Co6BSn2 in No. 225 by mBEEF (remark: doubtful) → formation energy 0.0 eV/atom
ZrSnS4 (zirconium tin sulfide) in No. 26, 2D slab, 1 layer by rVV10 → ionization energy 6.7 eV
Cd2Zn4S5Se in No. 8 by HISS → calculated widest gap near the Fermi level 2.042 eV, calculated gap between filled and empty levels 2.042 eV
KNaHg2Br6 in R-3, (11-20) surface, 7.1 Å film by DFT-r2SCAN (remark: doubtful: the cells may differ in a second way, such as a distortion that only some of them made, so their differences needn't come from the stated change) → surface energy 0.1 J/m2
LiPtSn in F-43m by HSE12s → calculated band gap 0.0 eV
Sr2VN3 (strontium vanadium nitride) in No. 15, (0 0 1)-oriented surface, 18.3 Å film by rMS-RPBEl (remark: doubtful: it includes the strain energy of another functional's geometry) → surface energy 0.8 J/m2
MgZrIrCo intermetallic in No. 216, Pt_Co, 1 in 8 by DFT-r2SCAN (remark: doubtful: the cells may be in different spin or electronic states, so their differences needn't come from the stated change) → substitution energy -2.8 eV
Ta2Nb4CN5 in No. 12, (1 0 0)-oriented surface, 16.9 Å film by r2SCAN+SOC → surface energy 2.6 J/m2
Ca2Ni3O8 (calcium nickel oxide) in No. 12, (1 1 0)-oriented surface, 10.0 Å film by BEEF-vdW (remark: doubtful: it includes the strain energy of another functional's geometry) → surface energy 1.0 J/m2
Ca3Cu2 intermetallic in No. 127, Zn_Cu, 1 in 12 by r2SCAN+SOC (remark: doubtful: it includes the strain energy of another functional's geometry) → substitution energy -0.4 eV
Ba3Mg4Au4 in Immm, neutral Ba vacancy (14-fold site), 33-atom cell by HSEsol → density of states within about 0.4 eV of the Fermi level 0.436 states/eV per atom
Ba3Gd4O9 (barium gadolinium oxide) in No. 146, V_Gd× (site 3 of 4), 32-atom cell, from the pure elements by DFT-HSE06 (remark: doubtful: it includes the strain energy of another functional's geometry) → formation energy 13.5 eV
AgZnGa intermetallic in No. 156 by DFT-r2SCAN → lattice constant a 2.941 Å, lattice constant c 6.509 Å, density 8.274 g/cm³, mean distance to the nearest neighbour 2.719 Å, shortest distance between two atoms 2.707 Å
Ti5NbCo6 intermetallic in No. 71, (0 0 1)-oriented surface, 11.7 Å film by DFT-r2SCAN → mean distance to the nearest neighbour 2.486 Å, distance between the film's outermost nuclei 10.24 Å, shortest distance between two atoms 2.361 Å
Te3As4 in No. 166 by r2SCAN+SOC (remark: doubtful) → density of states within about 0.4 eV of the Fermi level 0.196 states/eV per atom
TiCoCuSn in F-43m, As substituting for Sn, 1 in 8 by DFT-r2SCAN (remark: doubtful: the moment doesn't fit the electron count, so bands are partly filled on this k-mesh) → net spin moment of the cell 1.175 μB, largest spin moment on one atom 0.713 μB
Al4P3N in No. 221 by LAK (remark: doubtful: the cell and its end members may not have kept one structure) → energy of mixing from AlN and AlP in the Fm-3m structure 401.9 meV/atom
Ti3VMoC5 (titanium vanadium molybdenum carbide) in No. 8 by DFT-HSE06 → volume 10 Å³/atom
CoPt2Ni, (100) film, about 9 Å thick ({110} on the underlying tetragonal axes), with Sn for the outermost Pt by PBEsol+DMFT → largest lasting moment of a d shell in the paramagnet 1.433 μB, largest instantaneous moment of a d shell 1.832 μB, mass enhancement of the quasiparticles 2.474
In8Te3Se4S in P3m1, neutral In vacancy (site 3 of 8), 48-atom cell by r2SCAN+D3(BJ) → mean outward shift of the defect site's first shell of neighbours 0.122 Å, largest shift of a host atom 1.003 Å
Ca4GeS5 in No. 79 by DFT-PBEsol → volume 22 Å³/atom
VWRu intermetallic in No. 129, (1 0 0)-oriented surface, 4.5 Å film by optB88-vdW → net magnetic moment 0.2 μB/atom
InGaPAs in No. 115, Se_P (next to 4 In), 1 in 8 by DFT-PBEsol → substitution energy 0.1 eV
BaSrRu2O6 (barium strontium ruthenium oxide) in No. 121, Bi_Ru, 1 in 6 by r2SCAN+D3(BJ) → substitution energy 0.5 eV
Na2SVO4F3 in No. 2 by DFT-r2SCAN → lattice constant a 6.363 Å, lattice constant b 6.419 Å, lattice constant c 7.332 Å
FeIrCo4 in Pmmm by PBEsol+DMFT (remark: not the ground state) → largest lasting moment of a d shell in the paramagnet 1.644 μB, largest instantaneous moment of a d shell 2.332 μB, mass enhancement of the quasiparticles 2.262
Ag2TeI6 in No. 162 by DFT-r2SCAN (remark: doubtful: it includes the strain energy of another functional's geometry) → formation energy -0.4 eV/atom
Sc4Hf3TaN8 in R-3m, P substituting for N (next to 3 Hf and 3 Sc), 1 in 16 by DFT-HSE06 → density of states within about 0.4 eV of the Fermi level 0.214 states/eV per atom
Ta3In intermetallic, thin film exposing the (110) face, about 7 Å thick, with Cd for the outermost In by DFT-HSE06 → work function 4.8 eV
MgHfO3 (magnesium hafnium oxide) in No. 148, Mg_Hf×, 70-atom cell, from the pure elements by DFT-PBEsol → formation energy 7.7 eV
Ti2N (titanium nitride) in No. 162, (11-20)-oriented surface, 10.2 Å film by BEEF-vdW → density of states within about 0.2 eV of the Fermi level 1.072 states/eV per atom
Y5SiSe4 in No. 87, V_Y× (next to 5 Se and 1 Si), 30-atom cell by DFT-r2SCAN → density of states within about 0.4 eV of the Fermi level 0.313 states/eV per atom